Computed values

* TaTiN2 (P-62m): DFT (r2SCAN) density of states within about 0.4 eV of the Fermi level 0.589 states/eV per atom
* LaLuIr4B4N2 (Cmmm): DFT (r2SCAN) density of states within about 0.4 eV of the Fermi level 0.170 states/eV per atom, highest zone-centre vibration of the computed cell 1142 cm⁻¹
* Hf3As4 (I-43d): rev-vdW-DF2 density of states within about 0.4 eV of the Fermi level 0.211 states/eV per atom
* La2Sc (Cmcm): hybrid DFT (HSE06) density of states within about 0.4 eV of the Fermi level 1.381 states/eV per atom
* AlB2-type vanadium diboride: PBEsol+SOC density of states within about 0.4 eV of the Fermi level 0.404 states/eV per atom
* PtNiCu2 (Pmm2): r2SCAN-L density of states within about 0.4 eV of the Fermi level 0.961 states/eV per atom, spin polarisation near the Fermi level -30.33 %, largest spin moment on one atom 0.395 μB
* Y5B (C2/m): DFT-PBEsol density of states within about 0.4 eV of the Fermi level 1.395 states/eV per atom, highest zone-centre vibration of the computed cell 430.6 cm⁻¹
* HfZrPt2Ga4 (Amm2): DFT (LDA) density of states within about 0.4 eV of the Fermi level 0.399 states/eV per atom
* LaSn2Sb (P4/mmm): BLYP density of states within about 0.4 eV of the Fermi level 0.664 states/eV per atom
* V2Mo3 (Fmmm): HISS density of states within about 0.4 eV of the Fermi level 0.496 states/eV per atom
* Cr2InGaO8 (Imm2), on the lattice of Mo2InGaO8: rVV10 density of states within about 0.4 eV of the Fermi level 0.388 states/eV per atom, spin polarisation near the Fermi level 96.98 %, largest spin moment on one atom 1.501 μB
* V2Se (P4/nmm): r2SCAN+D3(BJ) density of states within about 0.4 eV of the Fermi level 0.748 states/eV per atom
* Au4O3 (I41/amd): hybrid DFT (HSE06) density of states within about 0.4 eV of the Fermi level 0.225 states/eV per atom
* Hf3MoZr2C2N4 (Amm2): DFT (r2SCAN) density of states within about 0.4 eV of the Fermi level 0.273 states/eV per atom, highest zone-centre vibration of the computed cell 619.7 cm⁻¹, largest spin moment on one atom 0.977 μB
* Cr2Pt4NiPd (I4/mmm): r2SCAN+rVV10 density of states within about 0.4 eV of the Fermi level 0.965 states/eV per atom, spin polarisation near the Fermi level 29.66 %, largest spin moment on one atom 3.113 μB
* Ag2GaO4 (I41/a): DFT (r2SCAN) density of states within about 0.4 eV of the Fermi level 0.497 states/eV per atom, highest zone-centre vibration of the computed cell 579.8 cm⁻¹
* Co2NiCu3Sn6 (R-3), at 8 GPa: DFT-PBEsol density of states within about 0.4 eV of the Fermi level 0.514 states/eV per atom
* CaMgRh2O2 (Fmmm): DFT (LDA) density of states within about 0.4 eV of the Fermi level 0.695 states/eV per atom
* HgB2Si8N8 (P-3m1): DFT (LDA) density of states within about 0.4 eV of the Fermi level 0.458 states/eV per atom
* Ta3Co3Rh2 (Amm2): DFT (r2SCAN) density of states within about 0.4 eV of the Fermi level 0.808 states/eV per atom, highest zone-centre vibration of the computed cell 234.1 cm⁻¹, energy of mixing from Ta3Rh5 and Ta3Co5 in the Cmmm structure 28.68 meV/atom
* LiScPt (P21/m): HISS+SOC density of states within about 0.4 eV of the Fermi level 0.400 states/eV per atom
* Ni4Ag (Immm): DFT (r2SCAN) density of states within about 0.4 eV of the Fermi level 1.067 states/eV per atom, spin polarisation near the Fermi level -70.82 %, highest zone-centre vibration of the computed cell 283.1 cm⁻¹, largest spin moment on one atom 0.772 μB
* Sc2Ag2AlIn (Pm): DFT (r2SCAN) density of states within about 0.4 eV of the Fermi level 0.638 states/eV per atom, highest zone-centre vibration of the computed cell 275.8 cm⁻¹, energy of mixing from ScAgIn and ScAgAl in the P-6m2 structure 12.52 meV/atom
* SrCa3Mg6Ga2 (R3m): MS-PBEl density of states within about 0.4 eV of the Fermi level 0.607 states/eV per atom